metathesis reaction RuHCl(CO)<sub>3</sub> + SiH<sub>4</sub> → RuH<sub>2</sub>(CO)<sub>3</sub> + SiH<sub>3</sub>Cl in the gas phase
functional: transition-state theory with Eckart tunneling on r2SCAN-D4//ωB97X-D3(BJ)
remark: not checked against measurements; overstated, as the saddle lies below the reactants
log10 of the rate constant in cm³ molecule⁻¹ s⁻¹ (100 °C, high-pressure limit): -15.2
log10 of the rate constant in cm³ molecule⁻¹ s⁻¹ (200 °C, high-pressure limit): -15.0
log10 of the rate constant in cm³ molecule⁻¹ s⁻¹ (300 °C, high-pressure limit): -14.7
log10 of the rate constant in cm³ molecule⁻¹ s⁻¹ (400 °C, high-pressure limit): -14.6